Computed values

SeO$_{2}$ (space group P2$_{1}$2$_{1}$2$_{1}$), (001) surface plane, terminated by O over Se; r2SCAN+rVV10; computed gap at face: 3.32 eV
PtI$_{2}$ (space group P2$_{1}$/c); r2SCAN+rVV10; computed layer band gap: 1.73 eV; computed layer least direct gap: 1.79 eV; computed layer band gap with spin-orbit coupling: 1.59 eV
rock-salt HfC (space group Fm-3m), (110) surface, ending in HfC over HfC; r2SCAN; outer atoms move out from slab middle (Hf): -0.15 Å; outer atoms move out from slab middle (C): -0.08 Å
Mn$_{3}$CoB$_{4}$ (space group Pm), (001) surface plane, terminated by Co over B and, on the other side, terminated by Mn over B; r2SCAN; mean surface energy: 2.75 J/m²; mean tensile surface stress averaged over directions: 0.4 N/m
BaZnMo$_{2}$O$_{8}$ (space group P$\bar{3}$m1), (01$\bar{1}$2) surface plane, terminated by 2 O over O, from the bulk band edges; HSE06; ionization potential: 8.78 eV
Zr$_{3}$SiO$_{8}$ (space group I$\bar{4}$2m), (101) surface plane, terminated by O over Zr and O, from the bulk band edges; HSE06; electron affinity: 1.52 eV
Na$_{2}$S$_{2}$O$_{6}$·2H$_{2}$O (space group Pnma), (001) surface plane, terminated by 2 H over O, from the bulk band edges; r2SCAN; electron affinity: 1.30 eV
Ba$_{2}$BiInS$_{5}$ (space group Cmc2$_{1}$), Sn atom occupying an In lattice site (Sn$_{In}$), growth conditions giving the lowest defect formation energy; r2SCAN+rVV10 with HSE06 band edges; formation energy with Fermi level at valence band top (charge +1): -1.16 eV; formation energy with Fermi level at valence band top (charge -1): 2.08 eV
Sr$_{3}$B$_{2}$S$_{6}$ (space group C2/c), Li atom occupying a Sr lattice site (Li$_{Sr}$), Wyckoff position 4e at (0, 0.02, 0.25); r2SCAN with HSE06 band edges; emission width at 300 K (electron capture at charge 0): 0.50 eV
Ca$_{3}$InP$_{3}$ (space group Pnma), C atom occupying a P lattice site (C$_{P}$), 4c lattice site at (0.05, 0.25, 0.37) in reduced coordinates; r2SCAN with HSE06 band edges (remark: further charges may be stable); unpaired electrons (charge 0): 1; unpaired electrons (charge -1): 0.00
wurtzite AlN (space group P6$_{3}$mc), C atom occupying an Al lattice site (C$_{Al}$); HSE06; transition level above valence band (+1/0): 3.97 eV; transition level below conduction band (+1/0): 1.63 eV; transition level above valence band (0/-1): 4.04 eV; transition level below conduction band (0/-1): 1.56 eV
Mg$_{5}$Se$_{4}$S (space group Immm), Li atom occupying a Mg lattice site (Li$_{Mg}$), 2a site at x = 0, y = 0, z = 0, growth conditions giving the lowest defect formation energy; r2SCAN with HSE06 band edges (remark: further charges may be stable); formation energy with Fermi level at valence band top (charge +1): 1.91 eV; formation energy with Fermi level at valence band top (charge 0): 0.95 eV; formation energy with Fermi level at valence band top (charge -1): 0.99 eV
B1 YSb, (100) surface plane, terminated by YSb over YSb; r2SCAN+rVV10; outer atoms move out from slab middle (Sb): 0.11 Å; outer atoms move out from slab middle (Y): -0.11 Å
NiSO$_{4}$ (space group Cmcm), (110) surface plane, terminated by O over S and 2 O, from the bulk band edges; r2SCAN+U; electron affinity: 6.39 eV
hafnon (HfSiO$_{4}$), Al-P pair (Al$_{Si}$–P$_{Si}$); HSE06; binding energy (positive if they attract) (Fermi level at the valence band's top): -0.13 eV; binding energy (positive if they attract) (Fermi level at mid-gap): 0.29 eV; binding energy (positive if they attract) (between neutral defects): 6.32 eV
Sr$_{2}$ZnP$_{2}$ (space group Ibam), Li atom occupying a Zn lattice site (Li$_{Zn}$); DD-RSH-CAM; transition level above valence band (0/-1): 0.02 eV; transition level below conduction band (0/-1): 1.59 eV